First-principles data

Task: estimate the rev-vdW-DF2 result for HfTe<sub>4</sub>W (P-6m2).
Answer: computed energy band gap 0.00 eV

Q: What does DFT-LDA give for spinel CdSe<sub>4</sub>Y<sub>2</sub> (Fd-3m) (sheared by +1.5% between the [110] and [001] axes)?
A: The computed energy band gap is 0.36 eV.

Experimentally, unstrained MgO (Fm-3m) has a band gap of 7.6 eV.
Task: estimate the HSE06@PBE result for B4 magnesium oxide (sheared by +4.5% between the [11-20] and [1-100] axes).
Answer: computed energy band gap 5.06 eV

Task: estimate the GGA-PBE result for O<sub>5</sub>TaV (Pm).
Answer: computed energy band gap 0.78 eV